Within r²SCAN, Si2Te5 (space group C2/m) is found to have an average nearest-neighbor distance at the 3-coordinate Si site of 2.604 Å.